Computed values

With r2SCAN-D4/SMD//B3LYP-D4, we obtain for the aqueous cleavage of the Hf-O bond of Hf(OH)3-OZr(OH)3 (a cluster model of doped or mixed HfO2) by water (3 further explicit waters, in pure water, hydrolysis) (remark: this method missed its lab check; the change with temperature is unreliable; the metal has fewer neighbors than in many solids, so may react far more easily than its film; the metal may hold too few waters; ωB97M-V's barriers on metals are below measured ones; forms with a further bridge, which can be much lower, were left out) a log10 of the per-bond transition state theory rate in s⁻¹ at 80 °C in pure H2O of 5.3 and a log10 of the per-bond transition state theory rate in s⁻¹ at 160 °C in pure H2O of 6.6.
With r²SCAN, we obtain for H at the asymmetric 104° grain boundary (2 -3 5)/(-1 0 -1) in MnP-type NiSi (lowest arrangement found, 3.16 solute atoms per nm²) (remark: not checked against measurements; the solute changed the boundary's structure; may depend on the cell's size) a mean segregation energy per solute atom (segregated state minus most stable site in bulk NiSi) of -0.69 eV.
With ωB97X-D3(BJ), we obtain for gaseous MoO(NMe2) (name: (dimethylamido)oxomolybdenum) a d(Mo–O) of 1.676 Å, a d(Mo–N) of 1.935 Å and an angle N-Mo-O of 132 deg.
Calculations on one He atom on free-standing graphene with a divacancy whose 4 rim atoms are replaced by N with HSE06-D3(BJ) on r2SCAN+rVV10 geometries (remark: r2SCAN+rVV10 missed its lab check on the few such cases measured; partly strain, at r2SCAN+rVV10's lattice constant) yield an energy at the translocation transition state relative to the isolated gas species and membrane of 1.70 eV and an energy barrier Eb for crossing the membrane from the physisorption well of 1.72 eV.